Simulation summary

According to r2SCAN+rVV10, Ni substituting for Pd (NiPd) (next to 6 Pd and 8 Sc) in Sc-Rh-Pd compound Sc₄RhPd₃ [P4/mmm] (1-in-12 replacement) has a density of states within about 0.4 eV of the Fermi level of 0.605 states/eV per atom.
According to DFT-PBEsol, neutral In on the Al site (InAl) (site 4 of 4) in Al₂In₂N₃Sb [Pm] (32-atom supercell) has a density of states within about 0.4 eV of the Fermi level of 0.147 states/eV per atom.
According to DFT-PBEsol, a neutral Pt vacancy (next to 4 Ni and 8 Pt) in Pt4NiAu [P4/mmm] (24-atom cell) has a density of states within about 0.4 eV of the Fermi level of 1.261 states/eV per atom, a spin polarisation near the Fermi level of -12.21 %, a net spin moment of the cell of 3.549 μB and a largest spin moment on one atom of 0.552 μB.
According to DFT-PBEsol, Fe4Cu2Al3Ga3 [I4/mmm] has a density of states within about 0.4 eV of the Fermi level of 0.869 states/eV per atom, a spin polarisation near the Fermi level of -2.61 %, a largest spin moment on one atom of 0.033 μB and an energy of mixing from Fe2CuAl3 and Fe2CuGa3 in the P4/mmm structure of 2.848 meV/atom.
At the DFT (r2SCAN) level, Ge substituting for Al (GeAl) in FeSi-type AlPt (1-in-16 replacement) shows a density of states within about 0.4 eV of the Fermi level of 0.113 states/eV per atom.
According to r2SCAN+rVV10+SOC, Ca substituting for Ba in BaMnAl3 [Pm-3m] (1 in 8) has a density of states within about 0.4 eV of the Fermi level of 0.350 states/eV per atom.
According to hybrid DFT (HSE06), C substituting for B (CB) in magnesium boride Mg₂B [P3̄m1] (1-in-18 replacement) has a density of states within about 0.4 eV of the Fermi level of 0.254 states/eV per atom.
According to hybrid DFT (HSE06), I substituting for Se (ISe) in Cu₃PSe₄ [P4̄3m] (1-in-16 replacement) has a density of states within about 0.4 eV of the Fermi level of 0.231 states/eV per atom.